First-principles data

hexagonal HfSb(10-10) (P6₃/mmc, #194) | r2SCAN+rVV10 | vacuum work function 4.51 eV
hexagonal CaYAl(413) (P6₃/mmc, #194) | r2SCAN | vacuum work function 3.14 eV